{"compound": "Pt2Ti", "system": "thin (010)-oriented layer, ≈8-Å-thick layer", "method": "r²SCAN", "work function [eV]": 4.54}
{"compound": "Mn5Ir", "space_group": "P-62m", "system": "(10-10) surface, 3.8 Å film", "method": "PBEsol", "remark": "doubtful", "work function [eV]": 4.20}
{"compound": "Rh2Cr", "space_group": "P6_3/mmc", "system": "(0001)-oriented surface, 6.4 Å thick layer", "method": "SCAN+rVV10", "remark": "doubtful", "work function [eV]": 4.79}
{"compound": "In2Y3La", "space_group": "Pmc2_1", "system": "(110)-oriented surface, 9.3 Å thick layer", "method": "HSE06", "work function [eV]": 3.47}
{"compound": "PdTa5", "space_group": "Cmmm", "system": "(100)-oriented surface, 6.9 Å thick layer", "method": "PBEsol", "work function [eV]": 4.68}
{"compound": "HfNb3C2N2", "space_group": "Cm", "system": "(010) surface, 6.1 Å film", "method": "PBEsol", "work function [eV]": 4.00}
{"compound": "Ru4WTi3", "space_group": "R-3m", "system": "(11-20)-oriented surface, 4.3 Å thick layer", "method": "HSE12s", "work function [eV]": 4.50}
{"compound": "Y4RhNi", "space_group": "C2/c", "system": "(001) surface, 10.1 Å film", "method": "SOGGA", "work function [eV]": 2.94}
{"compound": "ScZr2Zn3", "space_group": "P4/mmm", "system": "(101) surface, 12.4 Å film", "method": "r2SCAN+D3(BJ)+SOC", "work function [eV]": 3.59}
{"compound": "ZrCo4P2", "space_group": "P42/mnm", "system": "(001) surface, 7.0 Å film", "method": "HSE06", "remark": "doubtful", "work function [eV]": 4.38}
{"compound": "Al3CoRhRu", "space_group": "P3m1", "system": "(11-20)-oriented surface, 8.3 Å thick layer", "method": "HSE06", "work function [eV]": 4.72}
{"compound": "Sn4CuPd2", "space_group": "R-3m", "system": "(10-11)-oriented surface, 7.4 Å thick layer", "method": "HSE06", "work function [eV]": 4.31}
{"compound": "Pd4CaGe2", "space_group": "P4_2/mnm", "system": "(001)-oriented surface, 7.7 Å thick layer", "method": "r²SCAN", "work function [eV]": 4.01}
{"compound": "CuAl2", "space_group": "P2_1/m", "system": "(010)-oriented surface, 9.7 Å thick layer", "method": "r²SCAN", "work function [eV]": 4.36}
{"compound": "Bi2Sb2Se3Te3", "system": "I substituting for Se (3-fold site) in a sheet, 1 in 6", "method": "PBEsol+D3", "work function [eV]": 4.44}
{"compound": "CuNi", "space_group": "C2/m", "system": "(001)-oriented surface, 12.7 Å thick layer", "method": "PBEsol", "work function [eV]": 4.67}